Simulation summary

- (100) surface of β-ZrF4, ligand transfer F* + SiHCl(CH3)2 → H* + SiFCl(CH3)2, which hands H to a top Zr atom (originally bonded to 6 F), surface unit cell of 1.54 nm²: HSE06-D3(BJ)//r2SCAN+rVV10 (remark: r2SCAN+rVV10 missed its lab check on barriers; a lower path may exist) Ea from the adsorbed state 0.92 eV, transition-state energy vs. reactants at infinite separation 0.21 eV, reverse barrier from the adsorbed products 0.36 eV, overall energy barrier, desorption included (largest energy rise from any state to any later state) 1.69 eV
- ordered Hf0.5Zr0.5O2 [Pc, #7], defect pair of an Al-on-Hf substitution and a N-on-O substitution, polar orthorhombic phase, Hf and Zr in alternate (001) planes, charge +1, spin 1/2, on the O site with 2 Hf and 1 Zr at a mean 2.11 Å, about C1 symmetry, nucleus: Zr with 7 O at 2.04 to 2.30 Å, 3.08 Å from the atom with the most spin: hybrid DFT (HSE06) (remark: the isotropic part is numerically unsure by about 3 MHz; the isotropic part lacks core polarization) ⁹¹Zr isotropic hyperfine coupling constant -18.3 MHz
- non-crystalline Ga-Zn oxide of metal composition Ga:Zn = 1:5, Zn atom (bonded to 3 O and 1 H; to 4 O without the defect; 2.15 Å from the defect) at an O vacancy holding one H (charge -1; as H on metal; the missing O was bonded to 1 Ga and 3 Zn; nearest metals Zn at 1.6 Å, Zn at 2.2 Å, Zn at 2.2 Å, Ga at 2.3 Å and Zn at 3.3 Å): DFT (r2SCAN) (remark: not checked against measurements; a learned potential made the glass; it may ionize in a larger cell; metals trap two of the electrons, and in HSE06 such forms are almost never as stable as charge +1; without the cell's charged background, about 0.2 eV higher per unit of positive charge; with the core hole its sign may differ) Zn 1s BE shift (initial state only) vs. mean Zn BE of the defect-free film 0.76 eV, initial-state Zn 1s core-level shift (CLS) from the same atom's binding energy in the pristine structure 0.91 eV
- Si [Fd-3m, #227], Hf_Si at the 90° Shockley partial, Burgers vector 1/6⟨112⟩, line along ⟨110⟩, glide plane (111), core structure: glide set, with the double-period reconstruction, one defect per 15.4 Å of line: DFT (r2SCAN) Hf nearest-neighbour distance at the dislocation core (q = 0) 2.51 Å, net atomic charge of Hf at the dislocation core from Löwdin population analysis, charge state 0 0.53 e, core-centre distance of the minimum-energy site, charge 0 1.5 Å, ΔV/V (Voronoi) of its most favorable site in the clean core (q = 0) 0.8 %
- Ru(0001), with a quarter layer of O in hcp hollows (2×2), band of the symmetric Ru-O stretch of O bonded to three Ru (4 modes per cell), 1.0 nm² supercell: DFT (PBEsol) (remark: not checked against measurements) IR intensity per cell with the field normal to the surface 12 km/mol
- rutile TiO2 [P42/mnm], Tc on Ti's site, charge -2, spin 3/2, about Cs symmetry, nucleus: Ti with 6 O at 2.00 to 2.03 Å, 3.58 Å from the atom with the most spin: r2SCAN on HSE06 geometries (remark: hardly checked against measurements for such a metal; this charge is never the stable one; the orbital term is left out, and may be large; in a test radical the isotropic part was over 25% off the all-electron value) axial component of the ⁴⁷Ti hyperfine tensor, (A∥ − a_iso)/2 2.76 MHz
- α-cristobalite SiO2(101) with 4.9 Q³ silanols/nm², S atom (in HMnS; bonded to H and Mn; accepting an H bond from O) of the adsorbed product of the step O-Mn(EtCp)* + H2S → O-Mn(SH)* + EtCpH (earlier: Mn(EtCp)2 binds at O-H and loses EtCp as EtCpH), at a coverage of 0.61/nm²: r2SCAN ΔSCF on r2SCAN+rVV10 geometries (remark: its lab check passed, but had no case like this; the product may have lower forms) S 2p3/2 binding energy (referenced to the vacuum level of the adsorbate-free surface, calibrated to one measured line) 167.36 eV
- splitting of SiH2Cl2* into SiHCl2* and H* on Si-terminated RhSi(011) in the MnP structure type, indexed with b < a < c, precovered by 12.6 Si per square nanometre, 1.58 nm² surface supercell: rev-vdW-DF2 (remark: this method missed its lab check on clean surfaces' barriers; the search may have missed a lower arrangement of the layer; it binds differently on the clean surface) ΔETS relative to the clean surface (gas-phase reference for both) 0.51 eV
- bilayer of α-In2Se3-type Al2Se3 (fourfold side up) on α-In2Se3-type Al2Se3 (fourfold side down) sliding from AbBcA BcAaB to AbBcA CaBbC stacking, sites labeled bottom to top, uppercase for anions and lowercase for cations: rev-vdW-DF2 (remark: not checked against measurements; sensitive to the choice of valence shells; a change to the β form may be easier than sliding) sliding barrier (out of AbBcA BcAaB stacking) 21.17 meV per unit cell, sliding barrier per area (out of AbBcA BcAaB stacking) 1.724 meV/Å², sliding barrier (out of AbBcA CaBbC stacking) 10.59 meV per unit cell
- monoclinic ZrO2 [P21/c], F on O's site next to Hf on Zr's site, charge 0, spin 1/2, on the O site with 3 Zr at a mean 2.09 Å, about C1 symmetry, nucleus: Zr with 7 O at 2.04 to 2.28 Å, 3.37 Å from the atom with the most spin: PBEsol on HSE06 geometries (remark: hardly checked against measurements for such a metal; the orbital term is left out, and may be large; the isotropic part lacks core polarization) b(⁹¹Zr) (axial hf coupling, A∥ = a + 2b) -1.81 MHz
- non-crystalline Ga-Zn oxide of metal composition Ga:Zn = 1:2, 84 O atoms, non-defective cell, melt-quench realization 5: HSE06 on r2SCAN geometries (remark: such values missed their lab check; a learned potential made the glass) average absolute nuclear quadrupole coupling constant C_Q of ¹⁷O across all sites 3.76 MHz, mean absolute ¹⁷O C_Q of the 43 OM3 sites (M = metal) 4.88 MHz, mean absolute ¹⁷O C_Q of the 40 OM4 sites (M = metal) 2.61 MHz
- (0001) surface of β-Si3N4 covered with NH2 (6.0 nm⁻²) and NH (6.0 nm⁻²), reaction N-H* + GeH4 → N-GeH3* + H2 (first ligand exchange), 1.50 nm² surface cell: transition-state theory on HSE06-D3(BJ)//r2SCAN+rVV10 (remark: r2SCAN+rVV10 missed its lab check on barriers) lg(r/s⁻¹) per vacant site for reaction from the gas phase at 100 °C and 1 Torr -18.7, lg(r/s⁻¹) per vacant site for reaction from the gas phase at 200 °C and 1 Torr -14.3, lg(r/s⁻¹) per vacant site for reaction from the gas phase at 300 °C and 1 Torr -11.4, lg(r/s⁻¹) per vacant site for reaction from the gas phase at 400 °C and 1 Torr -9.4, decadic logarithm of the unimolecular rate constant (s⁻¹) for reaction of the adsorbed complex at 100 °C -12.5, decadic logarithm of the unimolecular rate constant (s⁻¹) for reaction of the adsorbed complex at 200 °C -7.5